Calculations on the reaction [C5HF6O2]* + Ru(tmm)(CO)3 → [C5HF6O2]Ru(tmm)(CO)2* + CO (Ru(tmm)(CO)3 = tricarbonyl(trimethylenemethane)ruthenium) at a full inhibitor layer of hexafluoroacetylacetone (enol) (bound by Hhfac + NH2* → C5HO2F6* + NH3; 1.7 per nm²), less one molecule per cell, on amorphous Si3N4 with surface densities of 4.3 NH2 and 4.3 NH per nm² (surface cell area 1.16 nm²) with HSE06-D3(BJ)//r2SCAN+rVV10 (remark: not checked against measurements; its edge-sharing tetrahedra may be unusually reactive; one patch of a glass that a learned potential made; the slab has a lower form) yield a transition-state energy relative to the separated reactants of 1.22 eV, a surface reaction barrier starting from the adsorbed state of 2.04 eV, a reaction energy from the separated reactants to the adsorbed products of 0.70 eV and a net reaction energy with reactants and products at infinite separation of 0.94 eV.
Calculations on crystalline InGaZnO4 (R3m) at a substitutional Sb doping level of 3.1×10²¹/cm³ (In-site fraction 25%) (crystal with Ga and Zn in separate layers, periodic array of neutral dopants, at the undoped r2SCAN lattice, site symmetry 3m) with r2SCAN (remark: not checked against measurements) yield a mean NN distance dNN of Sb of 2.262 angstrom, a shortest nearest-neighbour bond length at the antimony atom of 2.249 angstrom, a longest first-neighbour distance around the antimony atom of 2.275 angstrom, a distance of Sb from the ideal lattice position of 0.06 angstrom and a mean nearest-neighbour distance at the substitution site in the pristine host of 2.188 angstrom.
With r2SCAN, we obtain for a Zr-site vacancy paired with an O-site vacancy in m-ZrO2 (charge state -2, at the O site coordinated by 3 Zr at 2.05–2.16 Å) a Bader partial charge q on one oxygen atom lying 3.4 Å from the defect center of -1.30 e, an average partial charge from Bader analysis of 2 zirconium atoms 3.8 Å away from the defect center of 2.62 e, a Bader partial charge q on one oxygen atom lying 4.1 Å from the defect center of -1.37 e and a Bader partial charge q on one zirconium atom lying 4.3 Å from the defect center of 2.66 e.
With HSE06//r2SCAN+rVV10, we obtain for the removal of one surface atom as SiI(g) on mixed H/I-terminated Si(111), made from the one-H-per-top-Si-atom surface by replacing 2.6 H per nm² with I (1.15 nm² supercell) (remark: not checked against measurements; an upper bound) a lowest removal energy found among the sites, with any ligands supplied by the surface of 6.29 eV.